## single V atom on freestanding 1T-SnS2 monolayer with two S vacancies at nearest sites on opposite faces
HSE06+rVV10 on r²SCAN+rVV10 geometries results
remark: not checked against measurements; may not be converged; a trap on the path costs more to leave; assumes that the spin changes freely
out-of-plane migration barrier through the layer from the landing site: 0.96 eV

## Fe/1H-WSe2 free-standing monolayer with two adjacent top-face Se monovacancies (one Fe atom)
r²SCAN+rVV10 results
remark: not checked against measurements
penetration barrier from above, relative to the landing site: 2.95 eV
crossing barrier from the lower face to the upper face, with the landed adatom as initial state: 0.60 eV

## single Sr atom on suspended graphene with a hexavacancy (one C6 ring missing) whose 6 rim atoms are each saturated with one H
r²SCAN+rVV10 results
remark: not checked against measurements; assumes that the spin changes freely
out-of-plane migration barrier through the layer from the landing site: 1.62 eV

## one Pt atom on free-standing monolayer 1T-PtS2 with two S vacancies, one in each face and as close as they can be
r²SCAN+rVV10 results
remark: not checked against measurements; the empty opening is metastable
out-of-plane migration barrier through the layer from the landing site: 2.31 eV

## Nb single atom on pristine GaSe monolayer, free-standing
r²SCAN+rVV10 results
remark: not checked against measurements; the top is a crossing of two electronic states; a trap on the path costs more to leave; the highest hop lies on one face, not in the crossing
out-of-plane migration barrier through the layer from the landing site: 0.05 eV

## Mn single atom on pristine InSe monolayer, free-standing
RPBE on r²SCAN+rVV10 geometries results
remark: not checked against measurements; the top is a crossing of two electronic states; may not be converged; a trap on the path costs more to leave
out-of-plane migration barrier through the layer from the landing site: 0.06 eV

## one copper atom on free-standing monolayer 1H-TaS2 with one tantalum vacancy
r²SCAN+rVV10 on rev-vdW-DF2 geometries results
remark: not checked against measurements; a trap on the path costs more to leave; leaving the opening costs more; noisy, as this method makes the sheet falsely magnetic
out-of-plane migration barrier through the layer from the landing site: 0.00 eV

## Nb adatom on a free-standing 1H-WS2 monolayer with a V_S2 column vacancy (top and bottom S of the same column missing)
r²SCAN+rVV10 results
remark: not checked against measurements
out-of-plane migration barrier through the layer from the landing site: 4.16 eV

## Rh adatom on a free-standing 1H-WS2 monolayer with two neighbouring V_S2 column vacancies, top and bottom S missing in each
rev-vdW-DF2 on r²SCAN+rVV10 geometries results
remark: not checked against measurements
out-of-plane migration barrier through the layer from the landing site: 2.06 eV

## one Ni atom on free-standing monolayer h-BN with a Stone-Wales defect
RPBE on r²SCAN+rVV10 geometries results
remark: not checked against measurements; the atom heals the defect
penetration barrier from above, relative to the landing site: 1.07 eV
crossing barrier from the lower face to the upper face, with the landed adatom as initial state: 1.54 eV

## one V atom on free-standing pristine monolayer 1T-PtS2
RPBE on r²SCAN+rVV10 geometries results
remark: not checked against measurements
out-of-plane migration barrier through the layer from the landing site: 1.88 eV

## Cs on free-standing divacancy graphene
r²SCAN+rVV10 results
remark: not checked against measurements
out-of-plane migration barrier through the layer from the landing site: 8.05 eV

## Nb single atom on freestanding 1H-MoS2 (monolayer) with a 21.8° tilt grain boundary of 5-7 dislocation cores and S-S bonds
r²SCAN+rVV10 results
remark: not checked against measurements; the atom falls into the opening, which then holds it; leaving the opening costs more
out-of-plane migration barrier through the layer from the landing site: 0.00 eV

## W adatom on a free-standing 1H-WS2 monolayer with a V_S2 column vacancy (top and bottom S of the same column missing)
HSE06+rVV10 on r²SCAN+rVV10 geometries results
remark: not checked against measurements
out-of-plane migration barrier through the layer from the landing site: 3.19 eV

## one K atom on free-standing monolayer 1H-TaS2 with two S vacancies, one in each face and as close as they can be
RPBE on rev-vdW-DF2 geometries results
remark: not checked against measurements
out-of-plane migration barrier through the layer from the landing site: 4.60 eV

## Ca adatom on suspended graphene with a 5-7 tilt grain boundary (misorientation angle 21.8°)
rev-vdW-DF2 on r²SCAN+rVV10 geometries results
remark: not checked against measurements
out-of-plane migration barrier through the layer from the landing site: 9.31 eV

## one bismuth atom on free-standing monolayer 1H-MoS2 with one molybdenum vacancy
r²SCAN+rVV10 results
remark: not checked against measurements; a trap on the path costs more to leave; assumes that the spin changes freely; leaving the opening costs more
out-of-plane migration barrier through the layer from the landing site: 1.25 eV

## one Fe atom on a free-standing graphene membrane from which one C atom has been removed
rev-vdW-DF2 on r²SCAN+rVV10 geometries results
remark: not checked against measurements; an electronic state is unsure; leaving the opening costs more
out-of-plane migration barrier through the layer from the landing site: 2.64 eV

## Cu on free-standing pristine 1L 1H-MoS2 under +2% biaxial strain (tensile)
rev-vdW-DF2 on r²SCAN+rVV10 geometries results
remark: not checked against measurements
out-of-plane migration barrier through the layer from the landing site: 3.26 eV

## one Cr atom on freestanding single-layer h-BN with an isolated B monovacancy
HSE06+rVV10 on r²SCAN+rVV10 geometries results
remark: not checked against measurements; leaving the opening costs more
out-of-plane migration barrier through the layer from the landing site: 1.57 eV

## single-atom Sc on a free-standing graphene monolayer with a 4-atom vacancy (central C + 3 first neighbours)
r²SCAN+rVV10 results
remark: not checked against measurements; a trap on the path costs more to leave; leaving the opening costs more
out-of-plane migration barrier through the layer from the landing site: 0.10 eV

## one titanium atom on free-standing monolayer 1H-WS2 with one tungsten vacancy
r²SCAN+rVV10 results
remark: not checked against measurements; the atom falls into the opening, which then holds it; leaving the opening costs more
out-of-plane migration barrier through the layer from the landing site: 0.00 eV

## single Pt atom on freestanding 1T-HfS2 monolayer with two S vacancies at nearest sites on opposite faces
HSE06+rVV10 on r²SCAN+rVV10 geometries results
remark: not checked against measurements; leaving the opening costs more
out-of-plane migration barrier through the layer from the landing site: 1.45 eV

## In on free-standing 1L h-BN with a V_B whose 3 under-coordinated rim atoms are replaced by O
RPBE on r²SCAN+rVV10 geometries results
remark: not checked against measurements
out-of-plane migration barrier through the layer from the landing site: 4.92 eV

## single Y adatom on a free-standing pristine 1H-MoTe2 monolayer
HSE06+rVV10 on r²SCAN+rVV10 geometries results
remark: not checked against measurements; a trap on the path costs more to leave; assumes that the spin changes freely
out-of-plane migration barrier through the layer from the landing site: 0.24 eV

## one Pt atom on free-standing graphene with a six-atom hole (one ring) whose 6 rim atoms are replaced by O
rev-vdW-DF2 on r²SCAN+rVV10 geometries results
remark: not checked against measurements
out-of-plane migration barrier through the layer from the landing site: 2.08 eV

## single Y atom on free-standing graphene with a four-atom hole made by removing one C and the three atoms bonded to it, whose 6 rim atoms each carry one H
rev-vdW-DF2 on r²SCAN+rVV10 geometries results
remark: not checked against measurements; leaving the opening costs more
out-of-plane migration barrier through the layer from the landing site: 0.47 eV

## Ir adatom on a free-standing 1H-NbS2 monolayer with a V_S2 column vacancy (top and bottom S of the same column missing)
rev-vdW-DF2 results
remark: not checked against measurements; leaving the opening costs more
out-of-plane migration barrier through the layer from the landing site: 1.53 eV

## single Fe atom on suspended single-layer 1H-MoS2 with one V_S in the top face
r²SCAN+rVV10 results
remark: not checked against measurements; assumes that the spin changes freely
penetration barrier from above, relative to the landing site: 3.48 eV
crossing barrier from the lower face to the upper face, with the landed adatom as initial state: 2.07 eV

## single Sb atom on freestanding 1T-SnS2 monolayer with two S vacancies at nearest sites on opposite faces
HSE06+rVV10 on r²SCAN+rVV10 geometries results
remark: not checked against measurements
out-of-plane migration barrier through the layer from the landing site: 1.90 eV
activation energy for penetration of the sheet from its lowest-energy site: 2.08 eV

## one Al atom on defect-free freestanding single-layer 1T-HfS2
rev-vdW-DF2 on r²SCAN+rVV10 geometries results
remark: not checked against measurements; may not be converged
out-of-plane migration barrier through the layer from the landing site: 3.40 eV

## one Mn atom on defect-free freestanding single-layer 1T-TiS2
RPBE on r²SCAN+rVV10 geometries results
remark: not checked against measurements
out-of-plane migration barrier through the layer from the landing site: 2.02 eV